Computed values

1. InCuNi2 (Fm-3m, #225): SCAN density of states within about 0.2 eV of the Fermi energy 0.585 states/eV per atom, mean magnitude of the group velocity on the Fermi surface 5.084 10⁵ m/s, energy relative to the I4/mmm phase 24.27 meV/atom
2. TaPt2 (Immm): r2SCAN density of states within about 0.2 eV of the Fermi energy 0.493 states/eV per atom, mean magnitude of the group velocity on the Fermi surface 6.416 10⁵ m/s, intraband plasma frequency ωp (isotropic average) 6.186 eV, product of resistivity and electron mean free path, averaged over directions 9.212 10⁻¹⁶ Ω m², energy relative to the I4/mmm phase 13.96 meV/atom
3. Zn5Au (P-62m, #189), at 2.5 GPa: r2SCAN density of states within about 0.2 eV of the Fermi energy 0.156 states/eV per atom
4. SnSi7 (P3m1, #156): SCAN+rVV10 density of states within about 0.2 eV of the Fermi energy 0.065 states/eV per atom
5. SnTaBa2O6 (P4/mmm, #123): TASK density of states within about 0.2 eV of the Fermi energy 0.091 states/eV per atom
6. PdPtAgHf (Pmmm, #47): HSE06 density of states within about 0.2 eV of the Fermi energy 0.652 states/eV per atom, mean magnitude of the group velocity on the Fermi surface 4.045 10⁵ m/s
7. barium disilicide (BaSi2) (P6/mmm, #191): PBEsol density of states within about 0.2 eV of the Fermi energy 0.582 states/eV per atom, mean magnitude of the group velocity on the Fermi surface 5.675 10⁵ m/s, VRH shear modulus G 30.86 GPa, Young's modulus (Voigt–Reuss–Hill average) 78.39 GPa, energy relative to the P-3m1 phase 20.29 meV/atom, ν_VRH 0.270
8. GaAl2Zr (I4/mmm, #139), on the lattice of ZrAl2Si: HSE06 density of states within about 0.2 eV of the Fermi energy 0.224 states/eV per atom, mean magnitude of the group velocity on the Fermi surface 8.906 10⁵ m/s
9. Cu2V2C (R-3m, #166): optB86b-vdW density of states within about 0.2 eV of the Fermi energy 0.803 states/eV per atom
10. NiFeMn2 (Pmm2, #25), at 4 GPa: r2SCAN+rVV10 density of states within about 0.2 eV of the Fermi energy 1.026 states/eV per atom, mean magnitude of the group velocity on the Fermi surface 2.351 10⁵ m/s
11. GaTi5 (Cmmm, #65), +3% uniaxial strain along [001]: r2SCAN density of states within about 0.2 eV of the Fermi energy 1.232 states/eV per atom
12. orthorhombic palladium monosilicide, -3.6% uniaxial strain along [001], other dimensions held: LDA density of states within about 0.2 eV of the Fermi energy 0.272 states/eV per atom
13. CuAl7 (P4/mmm), on the lattice of AgAl7: HSE06 (remark: doubtful) density of states within about 0.2 eV of the Fermi energy 0.329 states/eV per atom
14. TaRu2Al3 (P4mm): PBEsol density of states within about 0.2 eV of the Fermi energy 0.350 states/eV per atom, VRH shear modulus G 109.6 GPa, Young's modulus (Voigt–Reuss–Hill average) 276.6 GPa, C11 336.3 GPa, C12 123.1 GPa, C13 141.1 GPa
15. PbHgCu2S4 (I-42m, #121): WC density of states within about 0.2 eV of the Fermi energy 0.274 states/eV per atom
16. Sb3S2 (I4/mmm, #139): r2SCAN density of states within about 0.2 eV of the Fermi energy 0.340 states/eV per atom